{"formula": "BaSO4", "sg": "P-43m", "xc": "r2SCAN", "density ρ [g/cm³]": 3.86, "energy relative to competing phases [meV/atom]": 165, "atomization energy per atom [eV atom⁻¹]": 4.98, "measured": "BaSO4 (Pnma): cohesive energy 2929 kJ/mol (298.15 K, enthalpy of atomisation at 298 K); BaSO4 (barite, Pnma): density 4.5 g/cm³ (pure)"}
{"formula": "triclinic ordered AlTe0.5S2.5", "sg": "No. 1", "xc": "r2SCAN+rVV10", "density ρ [g/cm³]": 2.95, "energy relative to competing phases [meV/atom]": 59, "atomization energy per atom [eV atom⁻¹]": 3.90}
{"formula": "hexagonal Sc2Co12P7", "sg": "No. 174", "xc": "r2SCAN", "density ρ [g/cm³]": 7.08, "energy relative to competing phases [meV/atom]": 1, "atomization energy per atom [eV atom⁻¹]": 4.95, "density of states at the Fermi level [per eV per atom]": 0.36}
{"formula": "rhombohedral InGa2Ge3", "sg": "No. 160", "xc": "r2SCAN", "density ρ [g/cm³]": 5.70, "energy relative to competing phases [meV/atom]": 34, "atomization energy per atom [eV atom⁻¹]": 3.25, "density of states at the Fermi level [per eV per atom]": 0.17}
{"formula": "YAgTa2Te6", "sg": "Cm", "xc": "r2SCAN+rVV10", "density ρ [g/cm³]": 7.50, "energy relative to competing phases [meV/atom]": 157, "atomization energy per atom [eV atom⁻¹]": 4.46, "density of states at the Fermi level [per eV per atom]": 0.35}
{"formula": "orthorhombic BaZnSnSe4", "sg": "No. 40", "xc": "r2SCAN", "density ρ [g/cm³]": 4.94, "energy relative to competing phases [meV/atom]": -18, "atomization energy per atom [eV atom⁻¹]": 3.57, "measured": "BaZnSnSe4 (orthorhombic): density 5.081 g/cm³ (calculated from X-ray cell)"}
{"formula": "monoclinic TlFeO2", "sg": "No. 4", "xc": "r2SCAN", "density ρ [g/cm³]": 6.48, "energy relative to competing phases [meV/atom]": 25, "atomization energy per atom [eV atom⁻¹]": 4.44}
{"formula": "HfCoSn", "sg": "P-62m", "xc": "r2SCAN", "density ρ [g/cm³]": 11.44, "energy relative to competing phases [meV/atom]": 13, "atomization energy per atom [eV atom⁻¹]": 5.16, "density of states at the Fermi level [per eV per atom]": 0.21}
{"formula": "orthorhombic CaTaWC", "sg": "No. 63", "xc": "r2SCAN", "density ρ [g/cm³]": 8.39, "atomization energy per atom [eV atom⁻¹]": 6.67}
{"formula": "monoclinic NiP2Se7", "sg": "No. 15", "xc": "r2SCAN+rVV10", "density ρ [g/cm³]": 3.72, "atomization energy per atom [eV atom⁻¹]": 3.13}
{"formula": "monoclinic Mo2As3", "sg": "No. 12", "case": "without spin polarization", "xc": "r2SCAN+rVV10", "density ρ [g/cm³]": 7.49, "atomization energy per atom [eV atom⁻¹]": 4.38, "density of states at the Fermi level [per eV per atom]": 0.277}
{"formula": "trigonal Sn2Ge2Sb5", "sg": "No. 164", "xc": "r2SCAN+rVV10", "density ρ [g/cm³]": 6.77, "energy relative to competing phases [meV/atom]": 79, "atomization energy per atom [eV atom⁻¹]": 3.15, "density of states at the Fermi level [per eV per atom]": 0.30}
{"formula": "cubic Hg4PoTe3", "sg": "No. 215", "xc": "r2SCAN+rVV10", "density ρ [g/cm³]": 8.14, "energy relative to competing phases [meV/atom]": 9, "atomization energy per atom [eV atom⁻¹]": 1.74, "density of states at the Fermi level [per eV per atom]": 0.01}
{"formula": "InTiF4", "sg": "Cmcm", "xc": "r2SCAN+U", "density ρ [g/cm³]": 4.21, "energy relative to competing phases [meV/atom]": 35, "density of states at the Fermi level [per eV per atom]": 0.01}
{"formula": "rhombohedral Mg3IrO6", "sg": "No. 148", "xc": "r2SCAN", "density ρ [g/cm³]": 5.54, "energy relative to competing phases [meV/atom]": 27, "atomization energy per atom [eV atom⁻¹]": 5.00}
{"formula": "orthorhombic BaHfAg4", "sg": "No. 51", "xc": "r2SCAN", "density ρ [g/cm³]": 8.36, "energy relative to competing phases [meV/atom]": 29, "atomization energy per atom [eV atom⁻¹]": 3.47, "density of states at the Fermi level [per eV per atom]": 0.44}
{"formula": "A15 Nb", "xc": "r2SCAN", "density ρ [g/cm³]": 8.34, "atomization energy per atom [eV atom⁻¹]": 6.33, "density of states at the Fermi level [per eV per atom]": 1.29, "measured": "Nb (Im-3m): density 8.6 g/cm³ (wire), cohesive energy 7.71 eV per atom (heat of sublimation)"}
{"formula": "tetragonal Mn2FeOs", "sg": "No. 123", "xc": "r2SCAN", "density ρ [g/cm³]": 11.17, "energy relative to competing phases [meV/atom]": 101, "atomization energy per atom [eV atom⁻¹]": 4.80, "density of states at the Fermi level [per eV per atom]": 0.77}
{"formula": "monoclinic NaTiHg", "sg": "No. 11", "xc": "r2SCAN", "density ρ [g/cm³]": 6.81, "energy relative to competing phases [meV/atom]": 53, "atomization energy per atom [eV atom⁻¹]": 2.21, "density of states at the Fermi level [per eV per atom]": 0.57}
{"formula": "orthorhombic CuFeO2", "sg": "No. 38", "xc": "r2SCAN+U", "density ρ [g/cm³]": 6.07, "energy relative to competing phases [meV/atom]": 260, "measured": "CuFeO2 (delafossite, R-3m): density 5.41 g/cm³"}
{"formula": "Cs5KAsI3", "sg": "P21/c", "xc": "r2SCAN+rVV10", "density ρ [g/cm³]": 3.73, "energy relative to competing phases [meV/atom]": 40, "atomization energy per atom [eV atom⁻¹]": 2.46}
{"formula": "monoclinic BaAl2Ge", "sg": "No. 12", "case": "without spin polarization", "xc": "r2SCAN", "density ρ [g/cm³]": 4.27, "atomization energy per atom [eV atom⁻¹]": 3.70, "density of states at the Fermi level [per eV per atom]": 0.312}
{"formula": "tetragonal Ru2SiO7", "sg": "No. 119", "xc": "r2SCAN+rVV10", "density ρ [g/cm³]": 5.06, "energy relative to competing phases [meV/atom]": 195, "atomization energy per atom [eV atom⁻¹]": 5.29}
{"formula": "Sc2SbS5", "sg": "C2", "xc": "r2SCAN+rVV10", "density ρ [g/cm³]": 3.34, "energy relative to competing phases [meV/atom]": 48, "atomization energy per atom [eV atom⁻¹]": 4.76}